Computed values

Crystal	Symmetry	Case	Method	Remark	Result
indium gallium zinc oxide (InGaZnO4)	P2/m	Al on the Ga site next to an O vacancy defect, Ga and Zn ordered in rows, charge +2, C1 symmetry, local vibrational mode: the 4th highest of 4, mostly of atoms other than the defect's Al	r²SCAN	the structure may be metastable in r2SCAN; may lie within the host's longitudinal optical band	largest single-atom fractional contribution to the kinetic energy of the mode among 3 nearby oxygen atoms 0.43; mode kinetic energy fraction on O at 1.81 Å from the defect's Al 0.23; fractional contribution of a nearby oxygen atom to the kinetic energy of the mode (2nd highest of 3 such contributions) 0.10; normalised kinetic energy distribution (KED) weight of the O atom contributing 3rd most to the mode out of 3 nearby 0.08; fractional contribution of the defect's aluminum atom to the kinetic energy of the mode 0.05; mode kinetic energy fraction on O at 1.76 Å from the defect's Al 0.02
alpha-quartz SiO2	P3_221	interstitial H, charge -1, C1 symmetry, local vibrational mode: the 2nd highest of 3, a bend or wag of H across its bond to Si	r²SCAN	may lie within the host's longitudinal optical band	fractional contribution of the defect's hydrogen atom to the kinetic energy of the mode 0.75; fractional contribution to the mode kinetic energy from an O atom in the neighbourhood of the defect 0.17; tilt of the defect H atom's oscillation direction away from the c-axis 26 °
beta-Si3N4	P6_3/m	interstitial H next to interstitial H, charge 0, C3h symmetry, local vibrational mode: the only one, mainly a stretch of H-H	r²SCAN	-	KE(H)/KE(mode) for one of the defect's two H atoms 0.50; fraction of the mode's kinetic energy on the other of the two defect H atoms 0.50; polar angle θ of the displacement relative to c (other H of the two in the defect) 0 °
4H-SiC	-	antisite C on the Si sublattice next to interstitial H, 4H polytype, charge +1, Cs symmetry, local vibrational mode: the 5th highest of 6, mostly of atoms other than the defect's H and C, in a phonon gap	r²SCAN	-	E_kin(atom)/E_kin(mode) for one C at 1.53 Å from the defect C 0.30; E_kin(atom)/E_kin(mode) for one C at 1.54 Å from the defect C 0.18; kinetic energy fraction of the mode localized on a C neighbor at 1.09 Å from the defect H 0.15; fractional contribution of the defect's hydrogen atom to the kinetic energy of the mode 0.03
wurtzite GaN	P6_3mc	interstitial H next to a N interstitial, charge 0, C1 symmetry, local vibrational mode: the 4th highest of 8, mainly a stretch of N-N	r²SCAN	-	fractional contribution of the defect's nitrogen atom to the kinetic energy of the mode 0.49; mode kinetic energy fraction on N at 1.02 Å from the defect's H 0.49; tilt of the defect N atom's oscillation direction away from the c-axis 49 °
diamond cubic Si	Fd-3m	interstitial C next to interstitial F, charge -1, Cs symmetry, local vibrational mode: the highest of 3 found about its light atoms	r²SCAN	further local modes may be missing	fractional contribution of the defect's carbon atom to the kinetic energy of the mode 0.83; kinetic energy fraction of the mode localized on a Si neighbor at 1.81 Å from the defect C 0.09; kinetic energy fraction of the mode localized on a Si neighbor at 1.66 Å from the defect F 0.05; kinetic energy fraction of the mode localized on a Si neighbor at 1.82 Å from the defect C 0.03; vibration angle of the defect's C atom from a ⟨111⟩ direction 6 °
monoclinic HfO2	-	Si on the Hf site next to Sn on the Hf site, charge +1, C1 symmetry, local vibrational mode: the highest of 3, mainly a stretch of O-Si	r²SCAN	-	mode kinetic energy fraction on O at 1.64 Å from the defect's Si 0.54; fractional contribution of the defect's silicon atom to the kinetic energy of the mode 0.30; fraction of the mode's kinetic energy on an O atom 1.66 Å from the defect's Si (larger fraction of 2 such atoms) 0.04; fractional contribution to the mode's kinetic energy from the smaller contributor of 2 oxygen atoms 1.66 Å from the defect's silicon 0.03
hafnium zirconium oxide (HfZrO4)	Pc	Zr vacancy defect next to interstitial H, polar orthorhombic phase, Hf and Zr in alternate (001) planes, charge -1, C1 symmetry, local vibrational mode: the 2nd highest of 3, a bend or wag of H across its bond to O	r²SCAN	-	fractional contribution of the defect's hydrogen atom to the kinetic energy of the mode 0.92; mode kinetic energy fraction on O at 0.98 Å from the defect's H 0.07
wurtzite ZnO	P63mc	Sn on Zn's site next to interstitial H, charge +1, Cs symmetry, local vibrational mode: the highest of 4, mainly a stretch of O-H	r²SCAN	-	fractional contribution of the defect's hydrogen atom to the kinetic energy of the mode 0.95; mode kinetic energy fraction on O at 0.97 Å from the defect's H 0.05; tilt of the defect H atom's oscillation direction away from the c-axis 72 °
α-Al2O3	R-3c	O interstitial, charge +1, C1 symmetry, local vibrational mode: the only one, mainly a stretch of O-O	r²SCAN	-	fractional contribution of the defect's oxygen atom to the kinetic energy of the mode 0.48; modal KE fraction (O neighbor, 1.36 Å from defect O) 0.46; tilt of the defect O atom's oscillation direction away from the c-axis 89 °